Pb₄S₂SeTe [I4̄2m] was studied in AM05 (remark: doubtful: it includes the strain energy of another functional's geometry), where its enthalpy of formation equals -0.26 eV per atom.
Within MS-B86bl, Sn₄SiGe₃ [P3m1] (remark: doubtful: it includes the strain energy of another functional's geometry) is found to have an enthalpy of formation of 0.08 eV per atom.
YRh₂NiB [P4/mmm] was studied in RPA@r2SCAN, where its enthalpy of formation equals -0.71 eV per atom.
LaPdIn₂Si [Imm2] was studied in GGA-PBEsol, where its enthalpy of formation equals -0.58 eV per atom.
Within r²SCAN, Ta₂InC [P6₃/mmc] is found to have an enthalpy of formation of -0.49 eV per atom.
Y₄AlGaN₆ [C2/m] was studied in GGA-PBEsol, where its enthalpy of formation equals -1.29 eV per atom.
Within N12, AlPSe₃ [C2/m] (remark: doubtful: it includes the strain energy of another functional's geometry) is found to have an enthalpy of formation of -0.30 eV per atom.
Within r2SCAN+rVV10, Mo₂TiS₃Se₃ [R3] is found to have an enthalpy of formation of -0.89 eV per atom.